Calculated properties

crystal, theory, remark, result
4H-SiC channel with an a-Al0.6Si0.4O1.03N0.44 dielectric, r2SCAN with hybrid band edges, a learned potential made the glass; this method failed a lab check: barrier for electrons, "conduction band offset (CBO, Al0.6Si0.4O1.03N0.44 relative to 4H-SiC) 1.17 eV"
ML antimony telluride on a ruthenium dioxide (110) electrode, r2SCAN+rVV10 with HSE06 band edges, "the sheet didn't stay whole; this method failed a lab check: a barrier's change between two contacts, against spectra", n-type SBH 0.282 eV; p-type SBH 0.452 eV